Q: What does LDA give for Li2K2SeS in Imma?
A: The volume is 21.2 Å³ per atom.

Task: estimate the PBEsol+SOC result for CsCl-type RhMn (+2.4% biaxial strain in the (110) plane).
Answer: net moment 2.05 μB per atom

Task: estimate the r2SCAN result for ZnNaKTe2 in I-4m2.
Answer: energy of formation -0.88 eV per atom

Q: What does r2SCAN give for MoV2TiO6 in R3 (+1.2% biaxial strain in the (11-20) plane) (remark: doubtful)?
A: The largest spin moment on one atom is 1.729 μB, the energy relative to the unstrained cell is 2.682 meV/atom and the mean in-plane stress, positive in tension is 3.420 GPa.

Q: What does PBEsol give for AgScS2 in P3m1?
A: The bulk modulus is 80 GPa.

Task: estimate the r2SCAN result for InCd2AgO4 in I-42m.
Answer: energy of formation -1.08 eV per atom

Task: estimate the r2SCAN result for MgHg3ZnTe5 in R3m (-2.4% uniaxial strain along [11-20]).
Answer: lattice constant a 4.582 Å, lattice constant c 56.21 Å, density 6.598 g/cm³, mean distance to the nearest neighbour 2.765 Å, shortest distance from Hg to its first shell of neighbours 2.813 Å and longest distance from Hg to its first shell of neighbours 2.842 Å

Task: estimate the PBEsol result for CuLaSr in Cmcm.
Answer: energy of formation -0.04 eV per atom

Q: What does PBEsol give for Al2GaInN4 in C2/m (at 2.5 GPa)?
A: The volume is 9.6 Å³ per atom.

Q: What does PET-OMat-S+D3(BJ) (machine-learned potential) give for YLuO4 in Cm (remark: without LO-TO splitting)?
A: The top optical phonon is 878 cm⁻¹.

Task: estimate the r2SCAN result for V2Zr2CN3 in Pm.
Answer: volume 10.6 Å³ per atom

Q: What does r2SCAN give for WMo2N6 in C222?
A: The volume is 20.6 Å³ per atom.

Q: What does r2SCAN give for AlGa5As2Sb4 in P3m1 (on the lattice of Ga5AlP2Sb4)?
A: The mean distance to the nearest neighbour is 2.534 Å and the mean distance from the As site to its 4 nearest neighbours is 2.502 Å.

Task: estimate the PBEsol result for YAsO3 in R3m (remark: doubtful).
Answer: lattice thermal conductivity along the c axis at 300 K 5.163 W/(m K)

Task: estimate the r2SCAN result for Mg3HgSe4 in P-43m.
Answer: lowest optical phonon at the zone centre (negative if imaginary) 41.26 cm⁻¹

Task: estimate the PBEsol result for W2NbZrC2 in Pm.
Answer: longitudinal speed of sound in a polycrystal 5.963 km/s, transverse speed of sound in a polycrystal 3.296 km/s and elastic Debye temperature 458.6 K

Q: What does HSE12s give for Al4PtSi in P4/mmm?
A: The density of states within about 0.2 eV of the Fermi level is 0.211 states/eV per atom, the shear modulus (Hill average) is 62.25 GPa, the Young's modulus (Hill average) is 158.0 GPa, the elastic constant C11 is 194.9 GPa, the elastic constant C12 is 74.48 GPa and the elastic constant C13 is 80.85 GPa.

Q: What does optPBE-vdW give for Sn4S6TeSe in P3m1?
A: The hole mass (harmonic mean over directions) is 0.556 m_e and the energy of mixing from Sn2S3Se and Sn2S3Te in the P-3m1 structure is 2.436 meV/atom.

Task: estimate the HSE12 result for Cu2Sb-type MnGeAl in P4/nmm (remark: without LO-TO splitting).
Answer: top optical phonon 372 cm⁻¹

Task: estimate the MACE-MPA-0 (machine-learned potential) result for Ir5Ta3 in Amm2.
Answer: energy of formation -0.57 eV per atom

Q: What does PBEsol give for ZrK2O3 in Cmmm?
A: The energy of formation is -2.37 eV per atom.

Q: What does PBEsol give for In2Co3Ge2 in Immm?
A: The density of states within about 0.2 eV of the Fermi level is 0.593 states/eV per atom.

Q: What does optB86b-vdW give for Sn2GaPtBa in I4mm?
A: The density of states within about 0.2 eV of the Fermi level is 0.352 states/eV per atom.

Task: estimate the LDA result for In2S2Te in I4_1md.
Answer: mean electron mass 0.19 electron masses

Task: estimate the PBEsol result for Cu2GaBTe4 in I-4.
Answer: bulk modulus 66 GPa

Q: What does HSE06 give for MgNa2SiS4 in I-42m?
A: The lowest optical phonon at the zone centre (negative if imaginary) is 68.96 cm⁻¹.

Task: estimate the vdW-DF2 result for Sn2TiS6 in C2/m (remark: without LO-TO splitting).
Answer: top optical phonon 304 cm⁻¹

Task: estimate the MACE-MPA-0 (machine-learned potential) result for δ-Ni2Al3 in P-3m1 (-1% uniaxial strain along [11-20]).
Answer: lowest optical phonon at the zone centre (negative if imaginary) 181.5 cm⁻¹

Q: What does PET-MAD-S 1.6 (machine-learned potential) give for TiTaMo4 in Cmmm?
A: The energy of formation is -0.18 eV per atom.

Q: What does BEEF-vdW give for Zr2SSe2Te in Pm (+0.8% uniaxial strain along [001])?
A: The calculated band gap is 0.00 eV.

Q: What does HSE06 give for Al3NiLa in I-4m2?
A: The density of states within about 0.2 eV of the Fermi level is 0.408 states/eV per atom.

Task: estimate the TASK result for zircon-type BNbO4.
Answer: calculated smallest direct gap 3.544 eV